DFT results

At the harmonic transition-state theory on optB88-vdW//rev-vdW-DF2 level, the reaction Ir(EtCp)(CO)2* → Ir(EtCp)(CO)* + CO* on Ir(111) precovered with 5.6 NH per nm² (1.61 nm² cell) (remark: the same calculation in rev-vdW-DF2 missed its lab check on clean surfaces' barriers; the layer has a lower arrangement that the search missed; the barrier may be too high, as the path starts above the reactants' lowest state; the layer rearranges into a higher form than its reference, and a lower one may exist; the search may have missed a lower arrangement of the layer; may be too fast, as any rise to the separated fragments isn't counted) shows a common logarithm of the reaction probability per surface collision from the gas phase at 300 °C, layer blocking not included of 0.0.